Calculated properties

DFT-r2SCAN gives the oxygen vacancy with an added sulfur atom near the interface of orthorhombic Hf0.5Zr0.5O2(100) deposited on amorphous SiO2 (depth into orthorhombic Hf0.5Zr0.5O2 from interface 1: 0.3 Å) (remark: one site in one model; not checked against measurements) a binding energy (positive if bound) relative to a free S atom (charge +2 before and after) of 1.37 eV, a binding energy (positive if bound) relative to a free S atom (charge +1 before and after) of 3.05 eV, a binding energy (positive if bound) relative to a free S atom (charge 0 before and after) of 3.89 eV, a binding energy (positive if bound) relative to a free S atom (charge -1 before and after) of 3.50 eV, a binding energy (positive if bound) relative to a free S atom (Fermi level at the VBM of orthorhombic Hf0.5Zr0.5O2) of 1.37 eV and a binding energy (positive if bound) relative to a free S atom (Fermi level at mid-gap of orthorhombic Hf0.5Zr0.5O2) of 2.26 eV.
DFT-r2SCAN gives an O vacancy with added S near the interface of amorphous Al2O3 on amorphous SiO2 (0.6 Å into the amorphous Al2O3 from interface 1) (remark: one site in one model; not checked against measurements) a binding energy (positive if bound) relative to a free S atom (charge +1 before and after) of 3.61 eV, a binding energy (positive if bound) relative to a free S atom (charge 0 before and after) of 4.37 eV, a binding energy (positive if bound) relative to a free S atom (Fermi level at mid-gap of amorphous Al2O3) of 4.37 eV and a binding energy (positive if bound) relative to a free S atom (Fermi level at the CBM of amorphous Al2O3) of 4.37 eV.